First-principles data

1. Ag1 Co1 In1 Se3 (Cm, no. 8): MACE-MPA-0 (machine-learned potential) (remark: not the ground state) formation energy -0.26 eV per atom
2. La2 Ni2 Zn1 (Immm, no. 71): PET-OMat-S (machine-learned potential) formation energy -0.36 eV per atom
3. Ge2 Zr1 (Cmcm, no. 63): LAK (remark: doubtful: it includes the strain energy of another functional's geometry) formation energy -0.50 eV per atom
4. InGaAlSb3 (P3m1): PET-OMat-S (machine-learned potential) formation energy -0.12 eV per atom
5. S1 Te5 Ti3 (P3m1, no. 156): r2SCAN+rVV10 formation energy -0.96 eV per atom
6. Hf2 S2 Se4 Sn1 (P3m1, no. 156): optB86b-vdW formation energy -1.11 eV per atom
7. Ag2ZnSiS4 (I-42m): WC formation energy -0.48 eV per atom
8. MgV2I6 (C2/m): r2SCAN (remark: doubtful: it includes the strain energy of another functional's geometry) formation energy -1.14 eV per atom
9. rhombohedral Ba2BiSbO6: LDA formation energy -2.44 eV per atom
10. Mg3Y2Hf (P4/mmm): HSE06 formation energy 0.00 eV per atom
11. O6 Sr2 Ti1 Zr1 (Pm, no. 6): HSE06 formation energy -3.27 eV per atom
12. As1 Au1 Ba2 (R3m, no. 160): PET-OMat-S (machine-learned potential) formation energy -0.91 eV per atom
13. In1 P2 Ti4 Zn1 (P-6m2, no. 187): PBEsol formation energy -0.69 eV per atom
14. Hf1 Pd1 Si2 Zn1 (I-4m2, no. 119): r2SCAN-L formation energy -0.38 eV per atom
15. Rh1 Si2 V5 (P-4m2, no. 115): LDA (remark: doubtful: it includes the strain energy of another functional's geometry) formation energy -0.60 eV per atom
16. Ag4 Hg1 (Immm, no. 71): LDA (remark: doubtful: it includes the strain energy of another functional's geometry) formation energy 0.03 eV per atom
17. Ag2Hg2P2Se3S5 (P1): PET-OMAD-S+D3(BJ) (machine-learned potential) formation energy -0.23 eV per atom
18. As2 Ga4 P1 Sb1 (Amm2, no. 38): r2SCAN formation energy -0.37 eV per atom
19. As1 Ba1 (C2/m, no. 12): PET-OMAD-S (machine-learned potential) formation energy -1.01 eV per atom
20. Ba1 Mg1 Te2 (Cmcm, no. 63): PBEsol formation energy -1.27 eV per atom
21. KLuPo2 (P63/mmc): MS2 (remark: doubtful: it includes the strain energy of another functional's geometry) formation energy -1.03 eV per atom
22. Nb1 Pd1 Pt1 Rh1 (I-4m2, no. 119): r2SCAN+SOC formation energy -0.57 eV per atom
23. GdPdZn2Al (Imm2): MACE-MPA-0 (machine-learned potential) formation energy -0.54 eV per atom
24. Nb5 Ru1 (P4/mmm, no. 123): PBEsol formation energy -0.13 eV per atom
25. Sc2InGaN4 (Amm2): r2SCAN+D3(BJ) formation energy -1.09 eV per atom
26. Ca1 Cd1 Na1 P1 (F-43m, no. 216): PBEsol+D3(BJ) formation energy -0.44 eV per atom
27. Ag4 Pd1 Pt1 (Pmmm, no. 47): AM05 formation energy -0.01 eV per atom
28. Ru3Ge2 (P-3m1): GAM formation energy -0.04 eV per atom
29. Rb2Li2SSe (P4mm): PET-MAD-S 1.6 (machine-learned potential) formation energy -1.40 eV per atom
30. Mo1 Si2 V5 (P-4m2, no. 115): r2SCAN formation energy -0.51 eV per atom
31. F1 Lu1 Se1 (P63/mmc, no. 194): PBEsol formation energy -2.72 eV per atom
32. Hf2TiInC (P4/mmm): PET-OMat-S (machine-learned potential) formation energy -0.52 eV per atom